Simulation summary

* BPt4Si (C2/m): DFT-r2SCAN theoretical energy band gap 0.00 eV
* kyanite (Al2O5Si), biaxially strained by +2% in the (001) plane: DD-r²SCANH (remark: doubtful: a label or description may not fit the structure that was computed) theoretical smallest direct gap 9.488 eV; vs measured: unstrained Al2O5Si (kyanite, P-1): band gap = 9.4 eV (300 K, normal-incidence specular reflectance)
* CdGaInO4 (R3m): MS2 cell volume per atom 12.8 Å³ per atom
* GeO4Si (Cmmm): SCAN cell volume per atom 8.6 Å³ per atom
* Ga4Se3Te (P6_3mc), ε_[1-100] = +0.5%, uniaxial: rev-vdW-DF2 length of lattice vector a 3.889 Å, lattice constant c 32.36 Å, ρ_calc 5.058 g/cc, mean nearest-neighbour (NN) spacing 2.494 Å, shortest Te–neighbor distance in the first coordination shell 2.630 Å, longest Te bond length in the first coordination shell 2.632 Å
* C18H12N4 (P-1), at 1.5 GPa: SCC-DFTB+LJ (tight binding) average electron effective mass 2.79 mₑ
* AlFe3Pt12 (P4/mmm), biaxially strained by +0.75% in the (001) plane: DFT-PBEsol cell volume per atom 14.5 Å³ per atom
* Al4Nb2Sc (I4/mmm): DFT-HSE06 density of states within about 0.2 eV of the Fermi energy 0.283 states/eV per atom
* Ag2CdGeSSe3 (Cm): DFT-PBEsol cell volume per atom 24.8 Å³ per atom
* Mo3Nb2Ti (Cmmm), biaxially strained by +0.75% in the (010) plane: BEEF-vdW density of states within about 0.2 eV of the Fermi energy 1.094 states/eV per atom, strain energy per atom 0.887 meV atom⁻¹, direction-averaged in-plane stress σ_ip (positive for tension) 1.413 GPa
* As2AuBa2Cu (P-6m2), at 6 GPa: DFT-PBEsol density of states within about 0.2 eV of the Fermi energy 0.112 states/eV per atom
* CuFePt6 (P4/mmm): DFT-PBEsol bulk modulus 259 GPa
* Al6Ga2Rh (P-62m): WC (remark: doubtful: it includes the strain energy of another functional's geometry) formation energy per atom -0.27 eV per atom
* Al5P4Sb (R3m): PET-OMat-S (machine-learned potential) C44 36.59 GPa, Hill-averaged Poisson ratio 0.267, H_V (empirical estimate) 6.023 GPa, longitudinal wave velocity of the polycrystalline aggregate 6.672 km/s, polycrystalline transverse sound velocity 3.765 km/s, Θ_D (elastic) 441.9 K
* Ba2LaNbO6 (C2/m), -1.5% uniaxial strain along [010]: DFT-HSE06 length of lattice vector a 10.52 Å, b-axis lattice constant 5.984 Å, lattice constant c 6.180 Å, ρ_calc 6.286 g/cc, mean nearest-neighbour (NN) spacing 2.172 Å, shortest Nb–neighbor distance in the first coordination shell 1.989 Å
* Al2SSe2 (I4_1md), under uniaxial strain of -3.6% in the [110] direction, other dimensions fixed: DFT-r2SCAN average electron effective mass 0.41 mₑ